DFT results

## first intermediate in the aqueous cleavage of the Si-O bond of Si(OSiH3)2(OH)-OSiH3 (a cluster model of SiO2) by H2O2 (keeping its O-O bond), 3 further explicit waters, etchant at 1 mol/L, associative path; at this point: adduct
ωB97M-V/SMD//B3LYP-D4 results
Si-O Wiberg bond order (bond to the leaving group): 0.57
IAO partial charge of the central Si: 1.85 e
IAO atomic charge on the departing O atom: -1.02 e

## WF6 on a free-standing WS2 monolayer, molecular adsorption, coverage 0.72 nm⁻²
r²SCAN+rVV10 results
q_ads (Bader, net): -0.04 e
E_vac(after adsorption) − E_vac(before adsorption): 0.00 eV

## *CH3CH2O → *CH3CHO + *H over Rh(111)
RPBE//rev-vdW-DF2 results
remark: not checked against measurements
surface reaction energy ΔE, each adsorbate in its own cell: 0.02 eV

## HfF4(100) with one added HfF4 unit, reaction HfCl2* + 2 F* → HfF2Cl2(g) at the added Hf atom (originally bonded to 6 F), 1.52 nm² cell
rev-vdW-DF2//r²SCAN+rVV10 results
remark: not checked against measurements
energy to desorb the etch product: 1.15 eV